Calculated properties

| crystal | symmetry | case | functional | remark | result |
|---|---|---|---|---|---|
| Cu2O | Pn-3m | C on Cu's site, with chemical potentials relative to the elements of 0 eV for C and 0 eV for Cu | r2SCAN with HSE06 band edges | not checked against measurements | formation energy with Fermi level at valence band top (charge +1) 2.67 eV |
| surface reaction SiCl* + H* → HCl* + Si* on the Si-terminated TaSi2(10-12) surface | - | - | rev-vdW-DF2 | this method missed its lab check | activation barrier from the separately adsorbed reactants 1.78 eV |